* TaMnB4 [Pmmm]: PBE DOS within ~0.4 eV of E_F 0.402 states/eV per atom, highest spin magnetic moment among all atomic sites 2.188 μ_B
* HfMo5CN5 [P3m1]: revTPSS DOS within ~0.4 eV of E_F 0.404 states/eV per atom
* δ-MoN [P6_3mc], [0001], [1-100] shear strain component = +2.25%: r2SCAN DOS within ~0.4 eV of E_F 0.378 states/eV per atom
* AgCu6In5 [P3m1], at a pressure of 4 GPa: r2SCAN DOS within ~0.4 eV of E_F 0.326 states/eV per atom
* HfTiSbP [P-6m2], ordered, space group P3m1, 5% unlike pairs: PBE DOS within ~0.4 eV of E_F 0.375 states/eV per atom, energy relative to the ordered P63mc structure 8.110 meV atom⁻¹
* Hf4CN3 [C2/m], started as C2/m (form 1): r2SCAN+rVV10 DOS within ~0.4 eV of E_F 0.243 states/eV per atom
* Sn4S3Se2Te3 [Pm], -1.2% uniaxial strain along [010]: optB86b-vdW DOS within ~0.4 eV of E_F 0.304 states/eV per atom
* TaW3GeSi7 [Cm], +4.5% uniaxial strain along [010]: PBE (remark: doubtful: the average over energy may be far from the value at the Fermi level itself, and can even change the other way) DOS within ~0.4 eV of E_F 0.214 states/eV per atom
* CoAgNi [P3m1], under uniaxial strain of -2.25% in the [0001] direction, other dimensions fixed: r2SCAN (remark: doubtful) DOS within ~0.4 eV of E_F 0.917 states/eV per atom, highest spin magnetic moment among all atomic sites 1.951 μ_B
* HfTi3Si4 [P2_1/m], biaxial ε_∥ = -1.5%, (001) plane: r2SCAN+rVV10 DOS within ~0.4 eV of E_F 0.342 states/eV per atom
* MnFe2Pd4Ni5 [Pmm2], biaxial ε_∥ = +1%, (001) plane: PBE DOS within ~0.4 eV of E_F 0.768 states/eV per atom, spin polarization near the Fermi level -48.93 %, highest spin magnetic moment among all atomic sites 3.632 μ_B
* TiPtNi2Si8 [Cmmm]: r2SCAN DOS within ~0.4 eV of E_F 0.382 states/eV per atom
* pyrite CuS2, under uniaxial strain of -3% in the [111] direction, other dimensions fixed: r2SCAN DOS within ~0.4 eV of E_F 0.489 states/eV per atom, uniaxial tensile stress (negative in compression) -4.939 GPa
* WTiC [Pna2_1], biaxial ε_∥ = +0.75%, (001) plane: PBE DOS within ~0.4 eV of E_F 0.452 states/eV per atom, strain energy E_s 2.061 meV atom⁻¹, average in-plane normal stress (+ tensile, − compressive) 3.512 GPa
* Li9Sn4 [P63/mmc]: RPBE DOS within ~0.4 eV of E_F 0.236 states/eV per atom
* Ru2Cl3Br3 [Pm], biaxial ε_∥ = +1%, (001) plane: PBE (remark: doubtful) DOS within ~0.4 eV of E_F 0.631 states/eV per atom
* NaLiVO2 [Cm], [010] axis strained uniaxially by +0.75%: PBE DOS within ~0.4 eV of E_F 0.458 states/eV per atom, highest spin magnetic moment among all atomic sites 1.788 μ_B, strain energy E_s 0.365 meV atom⁻¹, uniaxial tensile stress (negative in compression) 1.259 GPa
* WMoTe4 [P21/m], -3.6% uniaxial strain along [010]: LDA DOS within ~0.4 eV of E_F 0.338 states/eV per atom
* CoGe2 [Cmce]: AM05 DOS within ~0.4 eV of E_F 0.414 states/eV per atom
* Pb3Ru2S7 [C2/m], at a pressure of 1 GPa: PBEsol DOS within ~0.4 eV of E_F 0.494 states/eV per atom
* InNa3O2 [Pmmm]: PBE DOS within ~0.4 eV of E_F 0.245 states/eV per atom
* RuCo2NiSi8 [Pmmm]: r2SCAN DOS within ~0.4 eV of E_F 0.320 states/eV per atom
* Ta3Al3C5 [P6_3/mmc], at a pressure of 10 GPa: PBEsol DOS within ~0.4 eV of E_F 0.242 states/eV per atom
* AgRu [Pmma]: PW91 DOS within ~0.4 eV of E_F 0.965 states/eV per atom
* ZrPt3Se5Te3 [P3m1]: r2SCAN (remark: doubtful: the average over energy may be far from the value at the Fermi level itself, and can even change the other way) DOS within ~0.4 eV of E_F 0.285 states/eV per atom
* hexagonal Mg2Ni: revPBE DOS within ~0.4 eV of E_F 0.508 states/eV per atom
* ZrWMo4N6 [P3m1], [1-100] axis strained uniaxially by +3%: PBEsol DOS within ~0.4 eV of E_F 0.426 states/eV per atom, strain energy E_s 12.65 meV atom⁻¹, uniaxial tensile stress (negative in compression) 13.41 GPa
* PbFe2OS2 [Pmmn]: PBEsol DOS within ~0.4 eV of E_F 0.707 states/eV per atom, spin polarization near the Fermi level 4.57 %, highest spin magnetic moment among all atomic sites 2.365 μ_B
* Y2Al2GeSi [C2/m], biaxial ε_∥ = -1.5%, (100) plane: PBE DOS within ~0.4 eV of E_F 0.317 states/eV per atom, strain energy E_s 6.035 meV atom⁻¹, average in-plane normal stress (+ tensile, − compressive) -3.255 GPa
* Hf3Ti3CN5 [P2/m]: PBE DOS within ~0.4 eV of E_F 0.390 states/eV per atom
* Pt10Zn3Sn3 [Amm2], +2.4% biaxial strain in the (100) plane, other dimensions held: rev-vdW-DF2 (remark: doubtful: the average over energy may be far from the value at the Fermi level itself, and can even change the other way) DOS within ~0.4 eV of E_F 0.327 states/eV per atom
* Fe2PtNi9 [P4/mmm], biaxial ε_∥ = +3%, (001) plane: PBEsol DOS within ~0.4 eV of E_F 1.052 states/eV per atom, spin polarization near the Fermi level -54.70 %, highest spin magnetic moment among all atomic sites 2.854 μ_B, strain energy E_s 14.70 meV atom⁻¹, average in-plane normal stress (+ tensile, − compressive) 6.850 GPa